First-principles data

According to DFT-LDA, a nanosheet of monoclinic SnZrS4 (C2/m, monoclinic) (thickness of 2 layers) has an ionization potential of 6.50 eV. At the GGA-PBEsol level, a thin (001)-oriented layer of HfO2 (thickness ≈ 8 Å, Se substituted for the outermost O) shows an ionization potential of 5.81 eV. At the GGA-PBEsol level, the (001) surface of PbHfO3 (Pnma) (5.8 Å film) shows an ionization potential of 5.47 eV. At the DFT-LDA level, the (110) face of orthorhombic ZrGeTe4 (Cmc21, orthorhombic) (7.7 Å thick film) shows an ionization potential of 4.96 eV. According to GGA-PBEsol, the (11-20) face of rhombohedral ordered Ga0.6Al0.4As0.6Sb0.4 (R3m, rhombohedral) (8.3 Å thick film) has an ionization potential of 4.91 eV. At the GGA-PBE level, a nanosheet of MoW2TeS2Se3 (remark: doubtful) shows an ionization potential of 5.38 eV. At the DFT-LDA level, the (100) surface of perovskite MgGeO3 (Pnma) (10.3 Å film) shows an ionization potential of 6.69 eV. At the DFT-LDA level, the (001) surface of BaCO3 (Pnma) (4.4 Å film) shows an ionization potential of 4.81 eV.